According to r2SCAN, ordered Hg0.5Zn0.5S (P-4m2, no. 115) (at a temperature of 300 K) has a frequency below which heat is carried (50%) of 64 cm-1 and a frequency below which heat is carried (90%) of 132 cm-1.
At the r2SCAN+rVV10 level, BaGa2As2 (P21/c) (at 600 K) shows a frequency below which heat is carried (50%) of 34 cm-1 and a frequency below which heat is carried (90%) of 83 cm-1.
According to r2SCAN, chalcopyrite ZnGeP2 (I-42d) (at 300 K) has a frequency below which heat is carried (50%) of 52 cm-1 and a frequency below which heat is carried (90%) of 106 cm-1.
According to r2SCAN, MnInCr4S8 (F-43m, no. 216) (at a temperature of 300 K) has a frequency below which heat is carried (50%) of 52 cm-1 and a frequency below which heat is carried (90%) of 145 cm-1.
At the r2SCAN+U level, AlCrO3 (R-3, no. 148) (at a temperature of 600 K) shows a frequency below which heat is carried (50%) of 132 cm-1 and a frequency below which heat is carried (90%) of 333 cm-1.
According to r2SCAN+rVV10, Sr3TaP3O (Pnma, no. 62) (at a temperature of 600 K) has a frequency below which heat is carried (50%) of 39 cm-1 and a frequency below which heat is carried (90%) of 77 cm-1.
According to r2SCAN, BaRhAsO6 (P312, no. 149) (at a temperature of 300 K) has a frequency below which heat is carried (50%) of 67 cm-1 and a frequency below which heat is carried (90%) of 198 cm-1.
At the r2SCAN level, cristobalite-type BPO4 (I-4) (at 600 K) shows a frequency below which heat is carried (50%) of 141 cm-1 and a frequency below which heat is carried (90%) of 335 cm-1.